tetragonal TaWTe (P4/nmm, No. 129) / r2SCAN+rVV10 / volume 21 Å³/atom
rhombohedral GeSb(PO4)3 (R-3, No. 148) / r2SCAN meta-GGA / volume 12 Å³/atom